First-principles data

r²SCAN gives LaTaNi2Si2 (0001) (P63/mmc) (spin-paired calculation) a surface energy σ of 1.5 J/m2.

r²SCAN gives Ag5In2O6 (P-31m) a magnetic moment of 0.0 μB per atom.

r²SCAN predicts that Hf4Zr15N20 (P-3m1) has a theoretical band gap of 0.0 eV.

r²SCAN+rVV10 gives Ra2CdO3 (Immm) a mean atomic volume of 20 Å^3/atom.

r²SCAN+D4 gives AlTiTe3Cl (Pm) a mean atomic volume of 31 Å^3/atom.

r²SCAN+rVV10 gives TaVS4 (Pmc21) an energy barrier for interlayer sliding of 1.51 meV/Å^2 and a sliding energy barrier (higher value if there are two interlayer gaps) of 1.51 meV/Å^2.

r²SCAN+rVV10 gives the (10-1) surface of Ca6Bi2S3 (C2/m) a surface energy σ of 0.5 J/m2.

r²SCAN predicts that AuVO4 (C2/c) has a shear modulus of 18 GPa and a Young's modulus E of 46 GPa.